Simulation summary

amorphous InGaZnO4, O atom (of a hydroxyl; neighbours Zn at 1.99 Å (which has 4 O), Zn at 2.04 Å (6 O), In at 2.15 Å (6 O); H at 1.007 Å; 1.01 Å from the defect) at interstitial H (charge +1; as a hydroxyl; nearest metals Zn at 2.3 Å, Zn at 2.3 Å, Zn at 2.6 Å, Zn at 2.6 Å and In at 2.8 Å), 1 eV broadening, energy scale calibrated to ZnO's measured peak / r2SCAN with half a core hole (remark: not checked against measurements; a learned potential made the glass) / O K-edge absorption cross section at the 1st of 4 peaks 0.75 Mb / cross section at the 2nd of 4 maxima in the O K-edge NEXAFS 0.80 Mb / O K-edge XANES peak cross-section (peak 3 of 4) 1.54 Mb / peak absorption cross section σ_peak at the oxygen K edge (4th peak out of 4) 0.63 Mb